Calculated properties

Task: estimate the harmonic transition-state theory on optB88-vdW//rev-vdW-DF2 result for SiH2Cl* → SiHCl* + H* on Co/Si-terminated CoSi2(110) (remark: the same calculation in rev-vdW-DF2 missed its lab check on barriers).
Answer: base-10 logarithm of the forward reaction rate constant in s⁻¹ at 200 °C 12.4, base-10 logarithm of the forward reaction rate constant in s⁻¹ at 300 °C 12.6, base-10 logarithm of the forward reaction rate constant in s⁻¹ at 400 °C 12.7 and log10(k_rev/s⁻¹) at 300 °C, per site at unit coverages 12.8

Task: estimate the LC-ωPBE-D3(BJ)/SMD//B3LYP-D4 result for OH⁻-mediated Ge–O bond scission in the GeO2 model cluster GeCl(OH)2-OGeH3 in water (3 additional explicit water molecules, 1 M etchant, associative mechanism) (remark: this method missed its lab check).
Answer: G_rel of the reactant complex (RC) at 25 °C, with the infinitely separated reactants set to zero -9.6 kJ mol⁻¹, Gibbs activation energy ΔG‡ of TS1 measured from the separate reactants (2 H transfers with formation of the Ge-O bond, 25 °C) 23.7 kJ mol⁻¹, Gibbs energy change from the separated reactants to the first intermediate (adduct) at 25 °C -36.4 kJ mol⁻¹, G(TS2, 2 H transfers) − G(separated reactants) at 25 °C 18.1 kJ mol⁻¹, Gibbs free energy of the second intermediate (adduct) relative to the separated reactants at 25 °C 14.5 kJ mol⁻¹ and Gibbs free energy of TS3 (Ge-O bond cleavage) relative to the separated reactants at 25 °C 22.0 kJ mol⁻¹

Task: estimate the PBEsol + dilute-defect thermodynamics result for a Nb self-interstitial in Al3Nb (space group I4/mmm) (displacing one aluminum atom from its site, D022-type lattice) (remark: not checked against measurements; may not be converged with the cell's size).
Answer: effective energy of formation of the defect at low temperature, stoichiometric crystal 6.18 eV

Q: What does optB88-vdW//r2SCAN+rVV10 give for the reaction RuO4 → RuO3* + O* at a full inhibitor layer of 3-hexyne (bound by hexyne → C6H9* + ½ H2; 2.7 per nm²) on clean (111) surface of copper (supercell area of 1.48 nm²) (remark: not checked against measurements; the inhibitors move aside, over an unknown barrier)?
A: The TS energy relative to separated reactants is -2.19 eV, the activation barrier from the adsorbed state is 0.63 eV, the shift of the transition-state energy by the inhibitor, inhibited less uninhibited surface, each at its best site is -0.29 eV and the reaction energy with the products still adsorbed, referenced to the separated reactants is -2.42 eV.

Q: What does B3LYP-D4/C-PCM with no outer waters give for the water-solvated [Hf(C2H4NO2)(OH)3(H2O)2] complex (distorted pentagonal bipyramidal, singlet, ligand bound by 1 O on N and 1 carbonyl O, protonated at amide N; ligand, in any protonation state: acetohydroxamate)?
A: The bond length from Hf to the ligand's O on N is 2.208 Å, the bond length from Hf to the ligand's carbonyl O is 2.273 Å, the shortest Hf–OH bond length is 2.030 Å, the longest Hf–O(hydroxide) bond length is 2.084 Å, the shortest hafnium–water bond length is 2.326 Å and the length of the longest hafnium–water bond is 2.373 Å.

Q: What does RPBE-D3//r2SCAN+rVV10 give for Si2Cl6 adsorbed on bare Si(100), with buckled dimers (p(2×2)) (coverage 0.85 per nm², reacted: split into Si2Cl5 (on Si) and Cl (on Si), 1 Si-Cl bond opened) (remark: the same calculation in r2SCAN+rVV10 missed its lab check; other products may be lower)?
A: The reactive adsorption energy from the gas (negative if exothermic) is -2.46 eV.

Q: What does r2SCAN give for a Zr-site vacancy in ordered Hf0.5Zr0.5O2 (space group Pc) (polar orthorhombic phase, Hf and Zr in alternate (001) planes, charge -2, atom: O with 1 O at 1.49 Å and 1 Hf at 2.12 Å, 1.7 Å from the defect)?
A: The ground-state Bader charge of O is -0.63 e and the shift in the QTAIM atomic charge of O from its value in the defect-free crystal is 0.69 e.

Task: estimate the HSE06 ΔSCF on r2SCAN geometries result for a Ga atom (neighbours O at 1.83, 1.85, 1.86 and 1.97 Å; nearest metal Zn at 3.18 Å) in amorphous In-Ga-Zn oxide (In:Ga:Zn = 1:1:2) (defect-free, quenched sample 5) (remark: not checked against measurements; a learned potential made the glass).
Answer: core-electron binding energy shift ΔCEBE of Ga 2p from the Ga mean in the defect-free film -0.06 eV

Q: What does r2SCAN-D4//ωB97X-D3(BJ) give for the reaction ZrOF(g) + e⁻ → ZrF⁺(g) + O⁻(g) + e⁻ (remark: not checked against measurements)?
A: The thermochemical onset at 0 K is 13.03 eV.

Task: estimate the HSE06-D3//r2SCAN+rVV10 result for AlMeCl2 adsorbed on amorphous HfO2 with 6.7 OH per nm² (molecular adsorbate, areal density 0.84 nm⁻²) (remark: not checked against measurements; partly dissociated, with a bond stretched by over 18%; one small patch, and a learned potential made the glass; counts from the monomer, though the vapour can be largely dimers).
Answer: E_ads (negative for stable adsorption) -2.83 eV

Q: What does r2SCAN on r2SCAN+rVV10 geometries give for a surface Zr atom (bonded to 6 O, and to I of the adsorbate; 1.8 Å below the adsorbate-free surface's top heavy atom; one of 2 alike) beside reacted SiH2I2 (split into SiH2 (on O and Zr), I (on Zr) and I (with no bond to the surface)) on hydroxylated monoclinic ZrO2(-111), with 4.5 bridging OH per nm² (coverage 0.75 per nm²) (remark: other products may be lower)?
A: The Bader charge on Zr in the ground state is 2.60 e and the Bader atomic charge q(Zr) in the core-hole final state, hole charge counted is 2.60 e.

Q: What does optB88-vdW//rev-vdW-DF2 give for the reaction HCOOH* → HCO* + OH* on Mo(110) precovered with 8.9 Cl per nm² (1.12 nm² cell) (remark: not checked against measurements; the layer rearranges into a higher form than its reference, and a lower one may exist)?
A: The energy of reaction with all species adsorbed separately is -0.58 eV.